Computed values

crystal; symmetry; case; theory; density of states within about 0.4 eV of the Fermi level [states/eV per atom]
orthorhombic In13Bi3; Amm2; neutral vacant bismuth site (Va_Bi) (next to 2 Bi and 10 In), cell size N_atoms = 32; LDA; 0.465